First-principles data

At the r2SCAN+rVV10 level, one NO molecule in methyl-terminated OSG (SiCOH) with Me/Si ≈ 0.67 (Si27C18O45H54 cell) (at rest in the lowest-energy site of one cell, centered 3.09 Å from the nearest atom of the pristine glass, shortest contact O–H 2.63 Å) (remark: the glass is a bond-switching model; the search can miss sites where the gas takes an electron or reacts) shows a harmonic wavenumber of the guest with the glass held still (highest mode) of 1990 cm-1, a harmonic wavenumber of the guest with the glass held still (2nd highest mode) of 130 cm-1, a harmonic wavenumber of the guest with the glass held still (3rd highest mode) of 100 cm-1, a harmonic wavenumber of the guest with the glass held still (4th highest mode) of 80 cm-1, a harmonic wavenumber of the guest with the glass held still (5th highest mode) of 70 cm-1 and a harmonic wavenumber of the guest with the glass held still (6th highest mode) of 60 cm-1.